Calculations on the reaction Ru(tmm)(CO)3 → Ru(tmm)(CO)2* + CO* (Ru(tmm)(CO)3 = tricarbonyl(trimethylenemethane)ruthenium) at a full inhibitor layer of hexanethiol (bound by HexSH → C6H13S* + ½ H2; 6.1 per nm²), less one molecule per cell, on clean (111) surface of copper (lateral cell area 1.48 nm², under 10 Pa of gas) with transition-state theory on r2SCAN+rVV10 (remark: not checked against measurements; an unconfirmed saddle; the inhibitors move aside, over an unknown barrier; with estimated vibrations) yield a log10(A / s⁻¹) for the reaction from the adsorbed state at 250 °C of 13.0 and a decadic logarithm of the rate coefficient in s⁻¹ for reaction out of the adsorbed state at 250 °C of -10.6.
With PBE0-D3(BJ)/SMD//B3LYP-D4, we obtain for Si–O bond cleavage in Si(OSiH₃)₂F-OSiH₃ (a cluster model of SiO₂) by aqueous F⁻ in the presence of NH₄⁺ (reactants plus 3 explicit H2O, preformed etchant complex conc. 1 M, associative mechanism) (remark: this method missed its lab check) a Δ‡G at 25 °C (greatest increase from the reactants or any preceding local minimum) of 76.0 kJ/mol and a log10 of the Eyring rate constant per bond (s⁻¹) at 25 °C and 1 M preassociated etchant of -0.5.
With r2SCAN+rVV10, we obtain for the band of the N-H stretch of hydrogen-bonded NH bonded to Hf and Si (one mode per cell) at the reacting site after the step N-H* + HfCp(NMe2)3 → N-Hf(C5H5)(NMe2)2* + HNMe2 on (0001)-oriented β-Si₃N₄ with 6.0 NH₂ and 6.0 NH surface species per nm² (in-plane cell area of 1.5 nm²) (remark: not checked against measurements; the product may have lower forms) an IR band intensity per simulation cell (electric field along the surface normal) of 42 km/mol.
Calculations on COOH on Co/Si-terminated CoSi(100) with rev-vdW-DF2 (remark: this method missed its lab check) yield a ΔE_form with H₂O, CH₄ and H₂ gases as the energy reference of 0.97 eV.
With harmonic transition-state theory on optB88-vdW//rev-vdW-DF2, we obtain for the reaction N2H4* + Cl* → NH2NH* + HCl* on Rh(111) precovered with 6.0 Cl per nm² (1.01 nm² cell) (remark: the same calculation in rev-vdW-DF2 missed its lab check on clean surfaces' barriers) a common logarithm of the rate constant of the forward reaction in s⁻¹ per site, at 200 °C and unit coverages of -1.0, a common logarithm of the rate constant of the forward reaction in s⁻¹ per site, at 300 °C and unit coverages of 1.5, a common logarithm of the rate constant of the forward reaction in s⁻¹ per site, at 400 °C and unit coverages of 3.3 and a log10 of the site-normalized backward rate constant in s⁻¹ at unit coverages, 300 °C of 7.7.
With HSE06 ΔSCF on r2SCAN geometries, we obtain for an O atom (neighbours Zn at 1.89 Å (which has 5 O), Ga at 2.01 Å (5 O), In at 2.13 Å (5 O), Ga at 2.13 Å (5 O); 3.83 Å from the defect) at an O vacancy holding two H (charge 0; as two H on metals; the missing O was bonded to 2 In and 1 Ga; nearest metals In at 1.8 Å, Ga at 2.1 Å, In at 2.4 Å, Ga at 3.1 Å and Zn at 3.4 Å) in a-In–Ga–Zn–O with cation ratio In:Ga:Zn = 3:1:2 (remark: not checked against measurements; a learned potential made the glass; includes a lasting rearrangement of the glass) an E_B(O 1s) − ⟨E_B(O 1s, defect-free film)⟩ of 0.18 eV.
Calculations on a pair of neutral Be and Cr atoms in vacuum (lowest state found, E(AB) − E(A) − E(B)) with scalar-relativistic ωB97M-V (remark: not checked against measurements) yield an interaction energy at a separation of 0.7 Å of 84.24 eV, an interaction energy at a separation of 0.8 Å of 49.42 eV, an interaction energy at a separation of 0.9 Å of 29.67 eV, an interaction energy at a separation of 1 Å of 18.75 eV, an interaction energy at a separation of 1.1 Å of 12.78 eV and an interaction energy at a separation of 1.2 Å of 9.001 eV.
Calculations on the V_O-V_O associate in HfO₂ (hafnium oxide) (No. 29) (most stable geometry for each charge state) with DFT-HSE06 (remark: its two charges lie on unlike sites or axes; not checked against measurements) yield a (0/-2) defect level above the top of the valence band of 5.18 eV, a linear pressure coefficient of ε(0/-2) − E_VBM of 11 meV/GPa and a pressure coefficient of the (0/-2) transition level relative to the conduction band, as depth below the CBM of -3 meV/GPa.
Calculations on interstitial F in ZnInGaO4 (R3m) (ordered model, charge -1, no free-carrier scattering, 1e20 defects/cm³) with r2SCAN + T-matrix and Boltzmann transport (remark: this method missed its lab check on dopants that give free carriers; the defect's scattering is probably a little low; the real, disordered material conducts heat much less well) yield an average phonon-defect scattering rate at 0.5 THz of 0.028 ns⁻¹, an average phonon-defect scattering rate at 1 THz of 0.45 ns⁻¹, an average phonon-defect scattering rate at 1.5 THz of 2.5 ns⁻¹, an average phonon-defect scattering rate at 2 THz of 15 ns⁻¹, an average phonon-defect scattering rate at 3 THz of 43 ns⁻¹ and an average phonon-defect scattering rate at 4 THz of 48 ns⁻¹.
With rev-vdW-DF2, we obtain for cyclo[C(CH₂CH₃)CH₂CH₂CH₂CH₂CH]* → cyclo[C(CH₂CH₃)CH₂CH₂CH₂CHCH]* + H* on Mo(321) (remark: this method missed its lab check) a barrier height from the adsorbed reactant to the transition state of 0.25 eV and an E_a,app (from the gas-phase reactant) of -1.67 eV.
Calculations on SiClCH3 adsorbed on Ni(111) with optB88-vdW//rev-vdW-DF2 (remark: the same calculation in rev-vdW-DF2 missed its lab check) yield a formation energy referenced to gas-phase CH₄, SiH₄, HCl and H₂ of -2.05 eV.
Calculations on the etch step (*Si)GeHF2 → *SiF + GeHF(g) (GeHF leaving) on Si(111) with one H on each top Si atom (surface area of 1.15 nm² per cell) with r2SCAN+rVV10 (remark: this method missed its lab check on barriers) yield a barrier height of 1.30 eV.
With r2SCAN on r2SCAN+rVV10 geometries, we obtain for a W atom (in F4H2NW; bonded to 4 F and N, and to O of the surface) of the adsorbed product of the step O-WF5* + NH3 → O-WF4(NH2)* + HF (earlier: WF6 binds at O-H and loses F as HF) on low-cristobalite SiO₂ (101) facet terminated by single silanols at 4.9/nm² (surface coverage 0.61 nm⁻²) (remark: the product may have lower forms; less sure, as electrons probably drifted into a level that the hole pulls down) a Bader charge of W with the core hole (hole charge included) of 3.05 e and a ΔN_Bader of the adsorbate (core-hole state minus ground state, overestimates charge transfer) of 0.39.
Calculations on the gas-phase reaction SeCl(SMe) → SeCl + SMe with CCSD(T)//PBE0-D3(BJ) (remark: not checked against measurements) yield a DH_298 (bond dissociation enthalpy) of 234.4 kJ/mol.
Calculations on an O atom (bonded to 3 In and 1 Zn; 3.18 Å from the defect) at interstitial H (charge -1; as a hydroxyl; nearest metals In at 2.3 Å, In at 2.7 Å, Zn at 2.8 Å, In at 2.8 Å and Zn at 3.0 Å) in a-InZnO (In:Zn = 1:1) with HSE06 on r2SCAN geometries (remark: such values missed their lab check; a learned potential made the glass; it may ionize in a larger cell; metals trap two of the electrons, and in HSE06 such forms are almost never as stable as charge +1; includes a lasting rearrangement of the glass) yield a ¹⁷O QCC (C_Q) of 2.44 MHz.
With r2SCAN + transition-state theory with r2SCAN vibrations, we obtain for LuSi (lutetium monosilicide) (No. 63) (Si-rich by 0.2 at.%) (remark: this method missed its lab check on diffusion in compounds; a lower path may exist) a local Arrhenius slope −k_B ∂ln D/∂(1/T) at 300 °C for net-transport, non-tracer D of whole formula units along c of 3.01 eV, a log10 D_c of whole formula units (D_c in cm²/s, net transport along c, not tracer) at 100 °C of -43.1, a log10 D_c of whole formula units (D_c in cm²/s, net transport along c, not tracer) at 300 °C of -29.0, a log10 D_c of whole formula units (D_c in cm²/s, net transport along c, not tracer) at 400 °C of -25.0, a pre-exponential term of the formula-unit diffusion coefficient for net transport in the c direction (not a tracer diffusivity) of 0.003 cm²/s and a diffusional activation volume, net transport of stoichiometric formula units rather than tracer, c direction of 0.50 atomic volumes.